Computed values

AlGa4NP4 [R3m], -4.5% biaxial strain in the (0001) plane; rMS-RPBEl; strain energy E_s: 50.99 meV per atom; mean in-plane stress (negative in compression): -10.15 GPa
Bi₂Se₃ [P31c], +2% biaxial strain parallel to (101̄0); DFT-r2SCAN; strain energy E_s: 2.928 meV per atom; mean in-plane stress (negative in compression): 0.746 GPa
Ti₂CuAl [P2₁/m], uniaxial strain ε = +1.2% along [100]; PET-MAD-S 1.6 (machine-learned potential); strain energy E_s: 0.433 meV per atom; uniaxial normal stress (compression negative): 0.766 GPa
Pd₆NiBi [P4/mmm], uniaxial strain ε = -1% along [001]; DFT-PBEsol; strain energy E_s: 0.171 meV per atom; uniaxial normal stress (compression negative): -0.487 GPa